Formula & Space group & Functional & Result \\
\hline
Bi2Se4Sr & #166 & vdW-DF-cx & calculated density 6.74 g/cm³; energy relative to competing phases 34 meV per atom \\
Be2GaPN4 & I-42m & an optimally tuned hybrid with spin-orbit coupling & calculated bandgap energy 5.42 eV \\
Au8In3MnPd12 & #156 & DFT (r2SCAN) & modulus of elasticity in shear 33 GPa; elastic modulus (E) 93 GPa \\
RaBe2As2 & P-3m1 & hybrid DFT (HSE06) & calculated min. direct gap 0.75 eV; bandgap calculated with spin–orbit coupling (SOC) 0.51 eV \\